## Li2GaBi (Fm-3m)
r²SCAN with spin-orbit coupling results
E_g (r2SCAN+SOC): 0.05 eV
topological bandgap E_g from r2SCAN: 0.05 eV